LDA run on TaNb2W2V (space group Cmmm) finished: density of states within about 0.2 eV of the Fermi level = 1.053 states/eV per atom
r2SCAN run on Rb2PdCuF6 (space group Fm-3m) (remark: doubtful: the cells may be in different spin or electronic states, so their differences needn't come from the stated change) finished: density of states within about 0.2 eV of the Fermi level = 0.244 states/eV per atom
r2SCAN run on Au5Ag (space group P-6m2) finished: density of states within about 0.2 eV of the Fermi level = 0.274 states/eV per atom, Drude plasma energy (mean over directions) = 8.663 eV, Drude plasma energy (in the basal plane) = 9.180 eV, Drude plasma energy (along c) = 7.524 eV, resistivity times mean free path, ρλ (mean over directions) = 8.955 10⁻¹⁶ Ω m², resistivity times mean free path, ρλ (in the basal plane) = 7.928 10⁻¹⁶ Ω m²
PBEsol run on HfPdAl2 (space group P4/mmm) finished: density of states within about 0.2 eV of the Fermi level = 0.414 states/eV per atom, mean Fermi velocity = 6.138 10⁵ m/s, shear modulus (Hill average) = 70.13 GPa, Young's modulus (Hill average) = 179.9 GPa, elastic constant C11 = 216.8 GPa, elastic constant C12 = 110.4 GPa
r²SCAN+SOC run on Cu2Au2Ag (space group C2/c), +0.75% biaxial strain in the (001) plane finished: density of states within about 0.2 eV of the Fermi level = 0.271 states/eV per atom
PBEsol run on Hf2O (space group P-3m1) finished: density of states within about 0.2 eV of the Fermi level = 0.253 states/eV per atom, mean Fermi velocity = 6.243 10⁵ m/s, shear modulus (Hill average) = 110.5 GPa, Young's modulus (Hill average) = 278.4 GPa, elastic constant C11 = 343.5 GPa, elastic constant C12 = 108.7 GPa
optB86b-vdW run on AgZn2Ga (space group R3m) finished: density of states within about 0.2 eV of the Fermi level = 0.280 states/eV per atom, mean Fermi velocity = 9.956 10⁵ m/s
PBEsol run on LaNi2Si (space group Pmmn) finished: density of states within about 0.2 eV of the Fermi level = 0.931 states/eV per atom
HSE06 run on FeRh3Al2 (space group P4/mmm) finished: density of states within about 0.2 eV of the Fermi level = 0.253 states/eV per atom, spin polarisation near the Fermi level = -35.28 %, shear modulus (Hill average) = 97.73 GPa, Young's modulus (Hill average) = 254.7 GPa, elastic constant C11 = 301.1 GPa, elastic constant C12 = 174.4 GPa
PBEsol run on Ta3Nb4 (space group I4/mmm), +0.75% biaxial strain in the (110) plane finished: density of states within about 0.2 eV of the Fermi level = 1.477 states/eV per atom, energy relative to the unstrained cell = 0.842 meV/atom, mean in-plane stress, positive in tension = 1.143 GPa
HSE06 run on CdRhNiTl (space group F-43m) finished: density of states within about 0.2 eV of the Fermi level = 0.491 states/eV per atom, mean Fermi velocity = 5.599 10⁵ m/s, elastic constant C11 = 104.0 GPa, elastic constant C12 = 154.0 GPa, elastic constant C44 = 67.89 GPa
LAK run on WAg2Cu (space group P4/mmm) finished: density of states within about 0.2 eV of the Fermi level = 0.560 states/eV per atom
r²SCAN-L run on HfNb3CN3 (space group P3m1), on the lattice of HfZr3CN3 finished: density of states within about 0.2 eV of the Fermi level = 0.381 states/eV per atom
r2SCAN run on HfScAg8 (space group P4/m) finished: density of states within about 0.2 eV of the Fermi level = 0.230 states/eV per atom
LAK run on ScNi2In (space group Fm-3m) finished: density of states within about 0.2 eV of the Fermi level = 0.631 states/eV per atom, mean Fermi velocity = 4.867 10⁵ m/s
r2SCAN run on gallium (space group Cmcm) finished: density of states within about 0.2 eV of the Fermi level = 0.320 states/eV per atom, mean Fermi velocity = 14.87 10⁵ m/s